DFT results

formula & symmetry & functional & colour CIELAB (L*) & colour CIELAB (a*) & colour CIELAB (b*) & colour CIELAB (C*) \\
\hline
Ta$_{5}$Nb$_{2}$Pt & No. 12 & r²SCAN & 82 & 1 & 7 & 7 \\
Pd$_{6}$In$_{2}$P & No. 189 & r²SCAN & 82 & -4 & 8 & 9 \\
V$_{2}$CrPtN & No. 123 & r²SCAN & 79 & 0.00 & 5 & 5 \\
MgPtAl & No. 189 & r²SCAN & 88 & -2 & 2 & 3 \\
BaMgPdGa & R3m & r²SCAN & 81 & -8 & 30 & 31 \\
ScZr$_{2}$Sn$_{2}$ & No. 127 & r²SCAN & 74 & -1 & 3 & 3 \\
Ba$_{3}$Zn$_{2}$Ga$_{2}$ & No. 12 & r²SCAN & 75 & 4 & 7 & 8 \\
La$_{8}$AsSe$_{4}$S$_{3}$ & No. 166 & r²SCAN+rVV10 & 46 & 18 & -6 & 19 \\
Ag$_{2}$ZnSn & No. 123 & r²SCAN & 86 & 2 & -3 & 4 \\
Y$_{6}$HfS$_{8}$ & No. 225 & r²SCAN & 70 & 7 & 46 & 47 \\
InSn$_{3}$ & No. 139 & r²SCAN & 94 & -2 & -1 & 2 \\
NdRu2B2 & Fddd, #70 & r²SCAN & 77 & 2 & 4 & 4 \\
Ag$_{2}$BiO$_{3}$ & No. 52 & r²SCAN & 50 & 9 & -9 & 13 \\
ScCu$_{2}$Al$_{2}$ & No. 139 & r²SCAN & 70 & 8 & 2 & 8 \\
La$_{2}$Rh$_{4}$GaP$_{3}$ & No. 115 & r²SCAN & 72 & 8 & 0.00 & 8 \\
Hf$_{2}$ZrAs & No. 63 & r²SCAN & 77 & 1 & 5 & 5 \\
SrLa$_{2}$Pd$_{2}$ & No. 127 & r²SCAN & 78 & -3 & 8 & 9 \\
VMo$_{11}$ & No. 71 & r²SCAN & 81 & 0.00 & 1 & 1 \\
Y$_{4}$CO$_{3}$ & No. 13 & r²SCAN & 70 & 37 & 47 & 60 \\
La2ScPd4Al3 & P-4m2 & r²SCAN & 79 & -1 & 11 & 11 \\
CaSc$_{4}$Pd$_{5}$ & No. 123 & r²SCAN & 73 & 7 & 16 & 17 \\
HfNb$_{2}$Mn & No. 71 & r²SCAN & 82 & -1 & -1 & 2 \\
ZrTi$_{3}$Cu$_{2}$ & No. 99 & r²SCAN & 83 & -4 & 3 & 5 \\
Y$_{2}$Ni$_{3}$AlSi$_{4}$ & No. 115 & r²SCAN & 75 & -2 & 2 & 3 \\
Sc3HfIr12 & P4/mmm & r²SCAN & 83 & -6 & 14 & 15 \\
Ba$_{2}$Mg$_{3}$In$_{5}$ & No. 115 & r²SCAN & 79 & 2 & 2 & 3 \\
Ga$_{3}$Al$_{4}$ & No. 71 & r²SCAN & 97 & 0.00 & 0.00 & 0.00 \\
Ti$_{10}$RhSb$_{5}$ & No. 97 & r²SCAN & 72 & 5 & -1 & 5 \\
Mg$_{2}$Pd$_{3}$Zn$_{2}$ & No. 65 & r²SCAN & 85 & 1 & 11 & 11 \\
Zr$_{3}$TaN$_{4}$ & No. 166 & r²SCAN & 96 & 0.00 & 6 & 6 \\
Y8C3O2 & C2/m & r²SCAN & 66 & 2 & 5 & 5 \\
Y2Zn6Al & C2/m & r²SCAN & 80 & 0.00 & 2 & 2 \\